GaPtSr (112̄0) surface (P6̄m2), 10.8 Å film | r²SCAN | vacuum work function: 3.29 eV